Computed values

Cu [Fm-3m], substitutional-interstitial V-N pair (V on the Cu site), 108-site supercell, 4.08 Å apart, sharing 1 host neighbour, N beside 6 Cu; r2SCAN meta-GGA; shortest N-Cu interatomic distance: 1.90 Å
Al-terminated θ-CuAl2(110) / 7 atomic planes of N-terminated rock-salt TaN(111) / Al-terminated θ-CuAl2(110) junction, listed from the bottom up, matched at 3:7:3 surface cells, strained by up to 2.1%, each crystal's close-packed rows turned from the last one's by 17° then 17°; r2SCAN meta-GGA (remark: an idealized interface; a layer is distorted or partly rebuilt); smallest nitrogen-copper distance between the TaN and the upper CuAl2: 3.08 Å; smallest tantalum-copper distance between the TaN and the upper CuAl2: 2.51 Å